Simulation summary

* GaCr3Mg2S8 (R-3m, #166), neutral Mg_{Cr} defect, 28-atom cell: r2SCAN (remark: not the ground state) total spin magnetic moment of the cell 14 μB, largest on-site spin moment 2.888 μB
* OsNaKCl6 (P312, #149), Zn_{Na} defect, 1 in 6: HSE06 total spin magnetic moment of the cell 11 μB, largest on-site spin moment 1.409 μB
* monoclinic InVO4 (C2/m), Nb substituting for In (site 2 of 2), 1 in 4: r2SCAN total spin magnetic moment of the cell 2 μB, largest on-site spin moment 0.592 μB
* D03 triiron aluminide, Sb_{Al} defect, 1 in 8: PBEsol (remark: doubtful) total spin magnetic moment of the cell 45.42 μB
* InAg4Y3S8 (C2/m, #12), Hg_{Ag} defect (site 1 of 3), 1 in 8: r2SCAN (remark: doubtful: the moment doesn't fit the electron count, so bands are partly filled on this k-mesh) total spin magnetic moment of the cell 0.556 μB, largest on-site spin moment 0.097 μB
* M'-yttrium tantalate (P2/c, #13), Ir_{Ta} defect, 1 in 4: PBEsol total spin magnetic moment of the cell 2 μB, largest on-site spin moment 0.848 μB
* Ge2N2O (Cm, #8), Li_{Ge} defect, 1 in 12: r²SCAN+D3(BJ)-ATM total spin magnetic moment of the cell 3 μB, largest on-site spin moment 0.692 μB
* Bi2LuO4At (P4/mmm, #123), Pb_{Bi} defect, 1 in 8: r2SCAN (remark: doubtful) total spin magnetic moment of the cell 0.333 μB, largest on-site spin moment 0.085 μB
* AlGa7Te4Se4 (P3m1, #156), neutral Se_{Ga} defect (site 6 of 7), 48-atom cell: r2SCAN total spin magnetic moment of the cell 0.998 μB, largest on-site spin moment 0.164 μB
* ScInGaN3 (Cc), Cd substituting for Sc, 1 in 6: PBEsol total spin magnetic moment of the cell 1 μB, largest on-site spin moment 0.159 μB
* Mo3Ni2O8 (P63mc, #186), H_{O} defect (next to 2 Mo and 2 Ni), 1 in 16: LDA (remark: doubtful: the moment doesn't fit the electron count, so bands are partly filled on this k-mesh) total spin magnetic moment of the cell 6.671 μB, largest on-site spin moment 1.388 μB
* In4Al2P3As3 (P3m1), neutral P-on-Al antisite (site 1 of 2), 48-atom cell: HSE06 (remark: doubtful) total spin magnetic moment of the cell 0.000 μB
* Bi2Ge3O9 (P63/m, #176), Si_{Bi} defect, 1 in 4: r²SCAN+D3(BJ) total spin magnetic moment of the cell 1 μB, largest on-site spin moment 0.169 μB
* GdNbO4 (C2/c): HISS total spin magnetic moment of the cell 28 μB, largest on-site spin moment 6.938 μB
* Al5B2N7 (R3m), C substituting for N (site 5 of 7), 3.57% C: r2SCAN total spin magnetic moment of the cell 1 μB, largest on-site spin moment 0.263 μB
* ZrSrGe2O7 (C2, #5), Sb_{Ge} defect, 1 in 6: PBEsol total spin magnetic moment of the cell 1 μB, largest on-site spin moment 0.178 μB